Computed values

ScBN₂ [P3m1], lattice parameters set to InBN₂ values by vdW-DF => theoretical energy band gap 1.9 eV
Cu3Au-type Pt₃In by GGA-PBE => K0 199 GPa
ScInN2 [P4/mmm], +1% uniaxial strain along [001] by GGA-PBEsol => lowest zone-center optical phonon frequency (negative if imaginary) 150.7 cm-1
TiMoN2 [P63/mmc] by GGA-PBEsol => unit cell dimension a 2.834 angstrom, lattice parameter c 11.09 angstrom, volumetric mass density 7.403 g cm⁻³, mean nearest-neighbour distance 2.135 angstrom, shortest Ti–neighbor distance in the first coordination shell 2.126 angstrom, maximum first-shell Ti–neighbour separation r_max 2.126 angstrom
BaGeF6 [R-3m], +1.6% biaxial strain in the (0001) plane by WC => strain energy 2.276 meV per atom, mean in-plane stress σ∥ (positive = tensile) 1.615 GPa
InGa₂PAs₂ [Imm2], (001) in-plane biaxial strain of -3%, no out-of-plane cell relaxation by GGA-PBEsol => reciprocal of the direction-averaged inverse hole effective mass 0.111 m_0, strain energy 22.29 meV per atom, mean in-plane stress σ∥ (positive = tensile) -5.289 GPa
orthorhombic tridymite (SiO2) [C2221], +1.5% uniaxial strain along [010] by GGA-PBEsol => static dielectric constant ε0 4; vs observed: unstrained SiO2 (amorphous, silica glass): static permittivity 3.8 (298 K)
ordered TaW₀.₂₅Mo₀.₇₅N₂ [C2/m], under biaxial strain of +0.75% in the (010) plane by r²SCAN => V/N 11 Å3/atom
TiVO₃ [R3c], at p = 5 GPa by GGA-PBEsol => V/N 10 Å3/atom
ordered WSe₁.₅Te₀.₅ [P3̄m1], applied [11̄00]–[112̄0] shear of +5.4% by HSE06@PBE => theoretical energy band gap 1.1 eV
In2Al2As3Bi [R3m] by SevenNet-0 (machine-learned potential) => formation energy per atom -0.2 eV/atom
BiSbSTe2, sheet, -0.5% biaxial strain in its plane by HSE => theoretical Eg (direct) 1.496 eV
ilmenite-type ZnGeO3 [R-3], +1% biaxial strain in the (10-10) plane by PET-OMAD-S (machine-learned potential) => strain energy 1.698 meV per atom, mean in-plane stress σ∥ (positive = tensile) 2.706 GPa
antifluorite Rb₂Se by GGA-PBEsol (remark: without LO-TO splitting) => ω_max(Γ) 100 cm-1
ordered Sn₀.₂₅Si₀.₇₅C [P4̄3m], under biaxial strain of +0.5% in the (111) plane by mBJ+SOC => reciprocal of the direction-averaged inverse hole effective mass 0.723 m_0
KCuVN2 [P-4m2], -1.5% biaxial strain in the (001) plane, other dimensions held by LDA (remark: doubtful) => net magnetic moment μ 0.0 μB/atom